Within hybrid DFT (HSE06), a Si dangling bond (backed by three N) near the interface of SiO2 on Si3N4 (6.8 Å into the amorphous Si3N4 from interface 1) (remark: one site in one model; a metastable level; the glass itself may hold the carrier; a nearby site is lower; a lower state of another sort isn't counted; this method missed its lab check; includes rebonding) is found to have a vertical charge transition level above the VBM of amorphous Si₃N₄ (charge 0 → +1) of 0.87 eV, an E(q = +1, geometry of q = 0) − E(q = +1, relaxed geometry) of 2.79 eV and a total mass-weighted displacement, +1/0 of 5.9 amu^½ Å.